CoTe<sub>2</sub>O<sub>5</sub> (P-42<sub>1</sub>m) | r2SCAN+U | V/N: 17.7 Å^3/atom
CrNiLa<sub>2</sub>O<sub>6</sub> (P-1) | r2SCAN | E<sub>f</sub>: -2.83 eV per atom
Ba2ZnWO6 (Fm-3m) | HSE06 | calculated direct gap E<sub>g</sub>^dir: 4.56 eV
Mn<sub>2</sub>LiHS<sub>2</sub> (I-4m2) | r2SCAN | mass density: 3.10 g/cm3 | formation energy ΔE<sub>cp</sub> relative to the most competing phases: 93 meV per atom | cohesive energy E<sub>c</sub>: 3.57 eV per atom